Computed values

crystal & space group & system & theory & remark & result \\
\hline
palladium disulfide & No. 58 & +3.6% biaxial strain in the (100) plane & SevenNet-l3i5 (machine-learned potential) & - & energy relative to the unstrained cell 18.02 meV/atom; mean in-plane stress, positive in tension 4.241 GPa \\
NiCo5NbTi & No. 25 & - & MS1 & doubtful: it includes the strain energy of another functional's geometry & formation energy -0.3 eV/atom \\
PtMoTi2 & No. 123 & - & r²SCAN & - & density of states within about 0.2 eV of the Fermi level 0.667 states/eV per atom; mean Fermi velocity 3.550 10⁵ m/s \\
Ti3Ta5 & No. 229 & on the lattice of Ta5W3 & LDA & - & density of states within about 0.2 eV of the Fermi level 1.750 states/eV per atom \\